First-principles data

Ti2VNi3 (R-3m) by PET-OMat-S (machine-learned potential) → bulk modulus 164 GPa
Ta$_4$SiC$_2$P (P$\bar{6}$m2) by PET-OMat-S (machine-learned potential) → bulk modulus 217 GPa
LiNi2Al (P4/mmm) by SevenNet-l3i5 (machine-learned potential) → bulk modulus 155 GPa
NbRuCo$_2$ (Amm2) by PET-OMat-S (machine-learned potential) → bulk modulus 223 GPa
Ni$_2$AgCuSn$_4$ (P$\bar{3}$m1) by SevenNet-l3i5 (machine-learned potential) → bulk modulus 78 GPa
Cd2Mg2SeTe3 (P3m1) by PBEsol → bulk modulus 40 GPa
Ga$_8$Bi$_4$As$_3$Sb (P3m1) by PET-OMAD-S (machine-learned potential) → bulk modulus 46 GPa
HfPt2 (I4/mmm) by SevenNet-0 (machine-learned potential) → bulk modulus 188 GPa